Simulation summary

V2PtNi8 (C2/m) | DFT-PBEsol | lattice constant a: 12.82 angstrom | b: 3.549 angstrom | cell parameter along the c axis: 5.573 angstrom | crystal density: 10.39 g/cm^3 | average nearest-neighbor distance ⟨dNN⟩: 2.448 angstrom | conventional unit-cell parameter β: 104.9 °
AgCdHgBSe4 (I-4) | DFT-r2SCAN (remark: doubtful: two programs disagree under PBEsol) | cell parameter along the c axis: 11.41 angstrom
Sr2AgGe2 (C2/m), neutral native Ge interstitial, 30-atom host supercell | DFT-PBEsol | DOS within ~0.4 eV of EF: 0.352 states/eV per atom
Y2Ag2Mg3 (C2/m) | PET-MAD-S 1.6 (machine-learned potential) | Debye temperature ΘD from the average sound velocity: 240.3 K
La5YC3Se3 (Cm) | DFT-HSE06 | ΔEf: -1.20 eV per atom
K3CrO8 (I-42m), Rb-on-K substitution (12-fold site), 1-in-6 replacement | DFT-r2SCAN | M_tot per cell: 2 μB | largest local magnetic moment (spin contribution): 1.120 μB
Zr4NbN4 (I4/m) | DFT-PBEsol | DOS within ~0.4 eV of EF: 0.352 states/eV per atom
HgPF6Br, sheet | DFT-HSE06 (remark: doubtful) | E_vac − E_VBM: 10.95 eV